Simulation summary

Ge(100)-(2×1), with one OH and one H on each dimer, and every OH on the same side of the row, surface Ge atom (bonded to O and 2 Ge, and to O of the adsorbate; 1.6 Å below the adsorbate-free surface's top heavy atom) beside reacted RuO4 (turned into HO4Ru (with H from the slab, on Ge)), coverage 0.78 per nm² / r2SCAN+rVV10 (remark: other products may be lower) / Ge–O bond length: 1.77 Å / min. Ge-Ge bond distance: 2.43 Å / largest bond length d(Ge–Ge): 2.44 Å / distance from surface Ge to the bonded O atom of the adsorbate: 1.83 Å